Simulation summary

Within r²SCAN-D4/SMD//B3LYP-D4, hydrolytic Si–N scission mediated by aqueous H3PO4 in a Si(NHSiH3)(NH2)2-NHSiH3 cluster representing silicon nitride (with 3 extra explicit water molecules and 1 M etchant, via an associative route) (remark: this method missed its lab check; in ωB97M-V/SMD it lies below a neighboring minimum, so is no barrier from that side) is found to have a Gibbs free energy change at 25 °C from the separated reactants to the third transition state (2 H transfers) of -11.6 kJ mol⁻¹, a G_rel of the 4th TS (H transfer, 25 °C, zero at separated reactants) of -39.4 kJ mol⁻¹ and a free energy ΔG at 25 °C of transition state 5 (transfer of hydrogen) relative to the free reactants of -32.4 kJ mol⁻¹.

the cleavage of the Si-N bond in Si(OH)2F-NHSiH3 (a Si3N4 model cluster) by aqueous F⁻ (with 3 extra explicit water molecules and 1 M etchant, via an associative route) was studied in r²SCAN-D4/SMD//B3LYP-D4 (remark: this method missed its lab check; in ωB97M-V/SMD it lies below a neighboring minimum, so is no barrier from that side), where its G(TS3, H transfer) − G(isolated reactants) at 25 °C equals 32.8 kJ mol⁻¹ and its G_rel of the 4th TS (Si–N bond-breaking step, 25 °C, separated reactants as reference) equals 23.4 kJ mol⁻¹.

Within r²SCAN-D4/SMD//B3LYP-D4, the aqueous cleavage of the Si-O bond of SiF3-OSi(OH)F2 (a cluster model of SiO2) by F⁻ (3 further explicit waters, etchant at 1 mol/L, associative path) (remark: this method missed its lab check; in ωB97M-V/SMD it lies below a neighboring minimum, so is no barrier from that side) is found to have a G(TS3, H transfer) − G(isolated reactants) at 25 °C of -29.9 kJ mol⁻¹.

Within ωB97M-V/SMD//B3LYP-D4, the wet-etch step in which HF in water breaks the Ge-O bond of GeF3-OSiH3 (cluster model of the oxide formed on SiGe) (with 3 extra explicit water molecules and 1 M etchant, via an associative route) (remark: this method missed its lab check; in ωB97M-V/SMD it lies below a neighboring minimum, so is no barrier from that side) is found to have a G(TS3, H transfer) − G(isolated reactants) at 25 °C of -51.3 kJ mol⁻¹ and a G_rel of the 4th TS (H transfer, 25 °C, zero at separated reactants) of -35.4 kJ mol⁻¹.

Within PBE0-D3(BJ)/SMD//B3LYP-D4, the aqueous cleavage of the Si-N bond of Si(NHSiH3)2(OH)-NHSiH3 (a cluster model of silicon nitride) by H3PO4 with H3O⁺ (3 further explicit waters, etchant at 1 mol/L, its parts already together, associative path) (remark: this method missed its lab check) is found to have a Gibbs free energy of TS3 (Si-N bond cleavage) relative to the separated reactants at 25 °C of 2.4 kJ mol⁻¹ and a G(product complex) − G(separated reactants) at 25 °C of -41.2 kJ mol⁻¹.

the aqueous cleavage of the Si-Si bond of Si(GeH3)(SiH3)(OH)-SiH3 (a cluster model of SiGe) by F⁻ (3 further explicit waters, etchant at 1 mol/L, associative path) was studied in PBE0-D3(BJ)/SMD//B3LYP-D4 (remark: this method missed its lab check; in ωB97M-V/SMD it lies below a neighboring minimum, so is no barrier from that side), where its G(TS3, H transfer) − G(isolated reactants) at 25 °C equals 55.1 kJ mol⁻¹.

Within ωB97M-V/SMD//B3LYP-D4, the aqueous cleavage of the Si-O bond of Si(OSiH3)2(OH)-OSiH3 (a cluster model of SiO2) by HF with H3O⁺ (3 further explicit waters, etchant at 1 mol/L, its parts already together, associative path) (remark: this method missed its lab check; in ωB97M-V/SMD it lies below a neighboring minimum, so is no barrier from that side) is found to have a Gibbs free energy of TS3 (Si-O bond cleavage) relative to the separated reactants at 25 °C of 35.1 kJ mol⁻¹.

Si–O bond cleavage in Si(OH)3-OSn(OH)3 (tin silicate cluster model) by H3PO4 in aqueous solution (with 3 extra explicit water molecules and 1 M etchant, via an associative route) was studied in PBE0-D3(BJ)/SMD//B3LYP-D4 (remark: this method missed its lab check; in ωB97M-V/SMD it lies below a neighboring minimum, so is no barrier from that side; includes the metal's uptake of water; the metal may hold too few waters; forms with a further bridge, which can be much lower, were left out), where its G(TS3, H transfer) − G(isolated reactants) at 25 °C equals 11.9 kJ mol⁻¹, its G_rel of the 4th TS (H transfer, 25 °C, zero at separated reactants) equals 7.6 kJ mol⁻¹ and its ΔG(TS5, Si-O breaking) at 25 °C relative to separated reactants equals 14.6 kJ mol⁻¹.

the cleavage of the Si–O bond by HF in water for the SiF3-OSi(OH)F2 cluster model of SiO2 (with 3 extra explicit water molecules and 1 M etchant, via an associative route) was studied in ωB97M-V/C-PCM//B3LYP-D4 (remark: this method missed its lab check; in ωB97M-V/SMD it lies below a neighboring minimum, so is no barrier from that side), where its G(TS3, H transfer) − G(isolated reactants) at 25 °C equals 8.9 kJ mol⁻¹.

Within PBE0-D3(BJ)/SMD//B3LYP-D4, the breaking of the Si-N bond in a cluster model of SiCN, Si(NH2)3-N(CH3)SiH3, on reaction with OH⁻ in the aqueous phase (with 3 extra explicit water molecules and 1 M etchant, via an associative route) (remark: this method missed its lab check; in ωB97M-V/SMD it lies below a neighboring minimum, so is no barrier from that side) is found to have a G(TS3, H transfer) − G(isolated reactants) at 25 °C of 56.2 kJ mol⁻¹.

Within LC-ωPBE-D3(BJ)/SMD//B3LYP-D4, Ge–N bond cleavage in Ge(OH)3-NHGe(OH)3 (a cluster model of the oxidized germanium nitride surface) by F⁻ in aqueous solution (with 3 extra explicit water molecules and 1 M etchant, via an associative route) (remark: this method missed its lab check; in ωB97M-V/SMD it lies below a neighboring minimum, so is no barrier from that side) is found to have a G(TS3, H transfer) − G(isolated reactants) at 25 °C of 34.4 kJ mol⁻¹.

hydrolytic Si–N scission mediated by aqueous H2SO4 in a Si(NHSiH3)3-NH2 cluster representing silicon nitride (reactants plus 3 explicit H2O, preformed etchant complex conc. 1 M, associative mechanism) was studied in ωB97M-V/SMD//B3LYP-D4 (remark: this method missed its lab check; in ωB97M-V/SMD it lies below a neighboring minimum, so is no barrier from that side), where its G(TS3, H transfer) − G(isolated reactants) at 25 °C equals -12.4 kJ mol⁻¹.

the combined attack of H3PO4(aq) and H3O⁺(aq) that cleaves the Si–N bond in silicon nitride modeled as the cluster Si(NH2)3-NH2 (reactants plus 3 explicit H2O, preformed etchant complex conc. 1 M, associative mechanism) was studied in LC-ωPBE-D3(BJ)/SMD//B3LYP-D4 (remark: this method missed its lab check), where its G(TS3, Si-O forming) − G(separated reactants) at 25 °C equals -100.5 kJ mol⁻¹, its ΔG(INT4) vs. separated reactants (adduct, 25 °C) equals -156.0 kJ mol⁻¹, its ΔG(INT5, adduct) at 25 °C relative to separated reactants equals -151.4 kJ mol⁻¹, its ΔG(isolated reactants → adduct IM6) at 25 °C equals -208.9 kJ mol⁻¹, its ΔG(TS5, Si-N breaking) at 25 °C relative to separated reactants equals -138.9 kJ mol⁻¹ and its G(product complex) − G(separated reactants) at 25 °C equals -204.2 kJ mol⁻¹.

Within ωB97M-V/C-PCM//B3LYP-D4, the aqueous cleavage of the In-As bond of InCl2(H2O)-AsH2 (a cluster model of InAs) by HF (3 further explicit waters, etchant at 1 mol/L, a path on which the metal first binds the new group) (remark: this method missed its lab check; the vibrations don't confirm a saddle; includes the metal's uptake of water; the metal may hold too few waters) is found to have a Gibbs free energy of TS3 (In-As bond cleavage) relative to the separated reactants at 25 °C of 38.0 kJ mol⁻¹.

Within LC-ωPBE-D3(BJ)/SMD//B3LYP-D4, the aqueous cleavage of the Si-O bond of Si(OH)F2-OSiH3 (a cluster model of SiO2) by water (helped by H2PO4⁻) (3 further explicit waters, etchant at 1 mol/L, associative path) (remark: this method missed its lab check; in ωB97M-V/SMD it lies below a neighboring minimum, so is no barrier from that side) is found to have a G(TS3, H transfer) − G(isolated reactants) at 25 °C of 26.9 kJ mol⁻¹.

the aqueous cleavage of the Si-O bond of Si(OH)2-O in the ring Si(OH)2O(SiH2O)3 (a cluster model of SiO2) by H3PO4 (with 3 extra explicit water molecules and 1 M etchant, via an associative route) was studied in ωB97M-V/SMD//B3LYP-D4 (remark: this method missed its lab check; in ωB97M-V/SMD it lies below a neighboring minimum, so is no barrier from that side), where its Gibbs free energy of TS3 (Si-O bond cleavage) relative to the separated reactants at 25 °C equals 59.1 kJ mol⁻¹.

the cleavage of the Si–Ge bond by H3PO4 in water for the Si(GeH3)(OH)2-GeH3 cluster model of SiGe (with 3 extra explicit water molecules and 1 M etchant, via an associative route) was studied in r²SCAN-D4/SMD//B3LYP-D4 (remark: this method missed its lab check; in ωB97M-V/SMD it lies below a neighboring minimum, so is no barrier from that side), where its G(TS3, H transfer) − G(isolated reactants) at 25 °C equals 40.5 kJ mol⁻¹.

the aqueous cleavage of the Si-O bond of SiF3-OAs(OH)2 (a cluster model of arsenic-doped oxide) by acid hydrolysis with H3O⁺ (with 3 extra explicit water molecules and 1 M etchant, via an associative route) was studied in LC-ωPBE-D3(BJ)/SMD//B3LYP-D4 (remark: this method missed its lab check; in ωB97M-V/SMD it lies below a neighboring minimum, so is no barrier from that side; probably too high, as the hydronium must stay beside the bond), where its G(TS3, H transfer) − G(isolated reactants) at 25 °C equals 43.8 kJ mol⁻¹.

Within ωB97M-V/C-PCM//B3LYP-D4, the Si–N bond-breaking reaction between OH⁻ and a cluster mimicking silicon nitride (SiH(OH)2-NHSiH3) under aqueous conditions (with 3 extra explicit water molecules and 1 M etchant, via an associative route) (remark: this method missed its lab check; in ωB97M-V/SMD it lies below a neighboring minimum, so is no barrier from that side) is found to have a Gibbs free energy of TS3 (Si-N bond cleavage) relative to the separated reactants at 25 °C of 31.8 kJ mol⁻¹.

Within DLPNO-CCSD(T)/CBS//B3LYP-D4 plus ωB97M-V/SMD solvation, the aqueous cleavage of the Si-N bond of SiH2(NH2)-NHSiH3 (a cluster model of hydrogen-rich nitride or polysilazane) by water (3 further explicit waters, in pure water, associative path) (remark: this method missed its lab check; in ωB97M-V/SMD it lies below a neighboring minimum, so is no barrier from that side) is found to have a G(TS3, H transfer) − G(isolated reactants) at 25 °C of 27.8 kJ mol⁻¹.

the breaking of the Si-Sn bond in a cluster model of SiGeSn, SiH3-SnH3, on reaction with HF2⁻ in the aqueous phase (with 3 extra explicit water molecules and 1 M etchant, via an associative route) was studied in r²SCAN-D4/SMD//B3LYP-D4 (remark: this method missed its lab check; in ωB97M-V/SMD it lies below a neighboring minimum, so is no barrier from that side), where its ΔG(25 °C) for separated reactants → TS3 (H transfer accompanying Si–F formation) equals 31.0 kJ mol⁻¹.

wet-chemical Ge-Si bond oxidation in native-oxide-capped SiGe (cluster model Ge(OSiH3)3-SiH3) by aqueous HO2⁻ (3 additional explicit water molecules, 1 M etchant, stepwise oxidation) was studied in ωB97M-V/SMD//B3LYP-D4 (remark: this method missed its lab check; in ωB97M-V/SMD it lies below a neighboring minimum, so is no barrier from that side), where its Gibbs free energy of TS3 (Ge-Si bond cleavage) relative to the separated reactants at 25 °C equals -12.1 kJ mol⁻¹.

Within LC-ωPBE-D3(BJ)/SMD//B3LYP-D4, the aqueous oxidation of the Ga-P bond of Ga(OH)2(H2O)-PH2 (a cluster model of GaP) by Br2 (3 further explicit waters, etchant at 1 mol/L, multistep oxidation) (remark: this method missed its lab check; in ωB97M-V/SMD it lies below a neighboring minimum, so is no barrier from that side; the vibrations don't confirm a saddle; includes the metal's uptake of water; the metal may hold too few waters) is found to have a Gibbs energy of the third transition state relative to the separated reactants (Ga-Br forms and P-Br breaks, 25 °C) of -170.8 kJ/mol.

the aqueous cleavage of the Si-O bond of Si(OSiH3)2Cl-OSiH3 (a cluster model of SiO2) by water (3 further explicit waters, in pure water, associative path) was studied in LC-ωPBE-D3(BJ)/SMD//B3LYP-D4 (remark: this method missed its lab check; in ωB97M-V/SMD it lies below a neighboring minimum, so is no barrier from that side), where its G(TS3, H transfer) − G(isolated reactants) at 25 °C equals 55.8 kJ mol⁻¹.

the aqueous oxidation of the Si-P bond of SiH2(OH)-PH2 (a cluster model of phosphorus-doped silicon) by peracetic acid (3 additional explicit water molecules, 1 M etchant, stepwise oxidation) was studied in PBE0-D3(BJ)/SMD//B3LYP-D4 (remark: this method missed its lab check; no saddle was found, so a constrained structure stands in for it), where its ΔG(isolated reactants → TS3) at 25 °C with Si-O bond breaking and H transfer in TS3 equals -275.3 kJ mol⁻¹.

Within ωB97M-V/SMD//B3LYP-D4, the cleavage of the Si–O bond by HF in water for the Si(OH)F2-OSi(OH)3 cluster model of SiO2 (with 3 extra explicit water molecules and 1 M etchant, via an associative route) (remark: this method missed its lab check; in ωB97M-V/SMD it lies below a neighboring minimum, so is no barrier from that side) is found to have a Gibbs free energy of TS3 (Si-O bond cleavage) relative to the separated reactants at 25 °C of 24.1 kJ mol⁻¹.

the Ga-O bond-breaking reaction in wet etching of Ga silicate (cluster model [Ga(OH)3-OSi(OH)3]⁻) by aqueous H3PO4 (1 M etchant, 3 more waters treated explicitly, bond from the metal to the incoming group forms first) was studied in r²SCAN-D4/SMD//B3LYP-D4 (remark: this method missed its lab check; no saddle was found, so a constrained structure stands in for it; includes the metal's uptake of water; the metal may hold too few waters; forms with a further bridge, which can be much lower, were left out), where its Gibbs free energy of TS3 (Ga-O bond cleavage) relative to the separated reactants at 25 °C equals -18.8 kJ mol⁻¹.

Within LC-ωPBE-D3(BJ)/SMD//B3LYP-D4, the aqueous cleavage of the Sb-O bond of Sb(OH)2-OSb(OH)2 (a cluster model of the native oxide of a III-V compound of Sb) by HF2⁻ (3 further explicit waters, etchant at 1 mol/L, associative path) (remark: this method missed its lab check; no saddle was found, so a constrained structure stands in for it) is found to have a Gibbs free energy of TS3 (Sb-O bond cleavage) relative to the separated reactants at 25 °C of 21.8 kJ mol⁻¹.

the aqueous cleavage of the Ge-Cl bond of Ge(OH)3-Cl by HF (3 further explicit waters, etchant at 1 mol/L, associative path) was studied in LC-ωPBE-D3(BJ)/SMD//B3LYP-D4 (remark: this method missed its lab check; in ωB97M-V/SMD it lies below a neighboring minimum, so is no barrier from that side), where its ΔG(isolated reactants → TS3) at 25 °C with Ge-Cl bond breaking and H transfer in TS3 equals 20.1 kJ mol⁻¹.

the aqueous cleavage of the Si-N bond of Si(NH2)3-NHSiF3 (a cluster model of silicon nitride) by HF2⁻ (3 further explicit waters, etchant at 1 mol/L, associative path) was studied in PBE0-D3(BJ)/SMD//B3LYP-D4 (remark: this method missed its lab check; in ωB97M-V/SMD it lies below a neighboring minimum, so is no barrier from that side), where its ΔG(isolated reactants → TS3) at 25 °C with Si-N bond breaking and H transfer in TS3 equals 39.4 kJ mol⁻¹.

Si–Si bond breaking by F⁻ attack on Si(SiH3)2(OH)-SiH3 in water (cluster model for Si) (with 2 extra explicit water molecules and 1 M etchant, via an associative route) was studied in ωB97M-V/C-PCM//B3LYP-D4 (remark: this method missed its lab check; in ωB97M-V/SMD it lies below a neighboring minimum, so is no barrier from that side), where its G(TS3, H transfer) − G(isolated reactants) at 25 °C equals 32.3 kJ mol⁻¹.

Within ωB97M-V/SMD//B3LYP-D4, the rupture of the Zr–N bond of Zr(OH)3-NHZr(OH)3 (a molecular model of the oxidised surface of zirconium nitride) by the HF2⁻ anion in water (1 M etchant, 3 more waters treated explicitly, bond from the metal to the incoming group forms first) (remark: this method missed its lab check; no saddle was found, so a constrained structure stands in for it; includes the metal's uptake of water; the metal may hold too few waters; forms with a further bridge, which can be much lower, were left out) is found to have a Gibbs free energy of TS3 (Zr-N bond cleavage) relative to the separated reactants at 25 °C of -149.7 kJ mol⁻¹.